HSE12s gives a neutral strontium vacancy defect (16-fold site) in SnAl5Sr5 (P-6m2, No. 187) (44 atoms per supercell) a density of states N(E) averaged over approximately EF ± 0.4 eV of 0.401 states/eV per atom.
r2SCAN meta-GGA predicts that a carbon dopant on an oxygen site (site 3 of 3) in Ta4SrO11 (P6_322, No. 182) (substituted fraction x = 1/22) has a theoretical width of the largest electronic gap close to EF of 1.594 eV and a theoretical gap between the highest occupied and lowest unoccupied levels of 1.594 eV.
DFT-LDA predicts that tetragonal iron disilicide has a density of states N(E) averaged over approximately EF ± 0.4 eV of 0.411 states/eV per atom.
r2SCAN meta-GGA predicts that a gallium dopant on an aluminum site (next to 6 Al, 4 Fe and 4 Ni) in Al3NiFe2 (P4/mmm, No. 123) (substituted fraction x = 1/12) has a density of states N(E) averaged over approximately EF ± 0.4 eV of 0.667 states/eV per atom, a spin polarization around the Fermi energy of -53.87 %, a total magnetization of the cell of 3.796 Bohr magnetons and a highest spin magnetic moment among all atomic sites of 0.615 Bohr magnetons.
r2SCAN+SOC gives a zinc dopant on a nickel site (12-fold site) in Ni7As2Te (I4/mmm, No. 139) (x_Zn = 2.86%) a density of states N(E) averaged over approximately EF ± 0.4 eV of 0.698 states/eV per atom.
r2SCAN+rVV10 predicts that a tin dopant on a tellurium site in 2H-tungsten ditelluride (substituted fraction x = 1/16) has a ΔE_sub of 2.39 eV.
DFT (PBEsol) predicts that neutral antisite magnesium on the indium sublattice (4-fold site) in In4SnMgSe8 (R3m, No. 160) (28 atoms per supercell) has a density of states N(E) averaged over approximately EF ± 0.4 eV of 0.202 states/eV per atom.
v2-sregTM gives a (001)-oriented Al12Si surface (Im-3, No. 204) (thickness t = 11.4 Å) a density of states N(E) averaged over approximately EF ± 0.2 eV of 0.408 states/eV per atom.
PBEsol+DMFT predicts that PdNi3Co4 (P-6m2, No. 187) has a maximum dynamically screened moment of a d shell in the paramagnetic state of 1.065 Bohr magnetons, an instantaneous d-shell moment (maximum over sites) of 1.700 Bohr magnetons and a m*/m_band of 2.555.
optPBE-vdW gives a (11-20)-oriented Ga2InRhSc4 surface (R-3m, No. 166) (thickness t = 11.8 Å) (remark: doubtful: it includes the strain energy of another functional's geometry) a surface energy of 1.11 J m⁻².
DFT (PBEsol) gives Cd substituting for Ga (site 5 of 7) in Ga7AlSb8 (Cm) (1 in 21) a theoretical gap between the highest occupied and lowest unoccupied levels of 0.000 eV.
GAM predicts that PtTi6Ge2 (P-62m, No. 189) (remark: doubtful: it includes the strain energy of another functional's geometry) has a ΔHf of -0.48 eV per atom.
HSE12s gives RhTa8 (I4/mmm, No. 139) a theoretical band gap of 0.00 eV.
HSE06 hybrid DFT gives ordered Hf0.5Ti0.5S2 (P2_1, No. 4) a theoretical band gap of 1.12 eV.
HSE06 hybrid DFT gives the (100) surface of LuCoO3 perovskite (Pnma) (8.1 Å film) a theoretical smallest valence-to-conduction band gap at the same k-point of 2.704 eV.
DFT-LDA gives a (100)-oriented SnIr2U2 surface (P4/mbm, No. 127) (thickness t = 7.6 Å) a density of states N(E) averaged over approximately EF ± 0.2 eV of 2.462 states/eV per atom, a spin polarization around the Fermi energy of 62.50 % and a highest spin magnetic moment among all atomic sites of 1.714 Bohr magnetons.
vdW-DF2 gives a bismuth dopant on a silicon site in Rh5Sc2B2Si (P4/mbm, No. 127) (substituted fraction x = 1/4) a density of states N(E) averaged over approximately EF ± 0.4 eV of 0.283 states/eV per atom.
mBEEF predicts that a neutral Al vacancy (site 1 of 4) in GaAlP2 (C2) (32-atom cell, from the pure elements) (remark: doubtful: it includes the strain energy of another functional's geometry) has an energy of formation of 5.66 eV.
DFT (PBEsol) predicts that a molybdenum dopant on a uranium site in USbTe (P4/nmm, No. 129) (substituted fraction x = 1/8) has a density of states N(E) averaged over approximately EF ± 0.4 eV of 1.929 states/eV per atom, a spin polarization around the Fermi energy of 80.54 %, a total magnetization of the cell of 19.53 Bohr magnetons and a highest spin magnetic moment among all atomic sites of 2.347 Bohr magnetons.
HSE06 hybrid DFT predicts that a neutral silver vacancy defect in AgIrSc2 (Fm-3m, No. 225) (32 atoms per supercell) has a density of states N(E) averaged over approximately EF ± 0.4 eV of 0.476 states/eV per atom.
r2SCAN meta-GGA predicts that neutral interstitial lead in Sn4PbTe5 (C2/m, No. 12) (30 atoms per supercell) has a maximum change in position of a host atom of 3.106 Å.
DFT (PBEsol) predicts that a (101)-oriented PtMo4Ta5 surface (P4/mmm, No. 123) (thickness t = 9.5 Å) has a density of states N(E) averaged over approximately EF ± 0.2 eV of 0.895 states/eV per atom.
PET-MAD-S 1.6+D3(BJ) (machine-learned potential) predicts that SnAgFrCl2F4 (C2, No. 5) has a ΔHf of -2.13 eV per atom.
r2SCAN meta-GGA gives Ru3NbTi2 (P4/mmm, No. 123) a ΔHf of -0.65 eV per atom.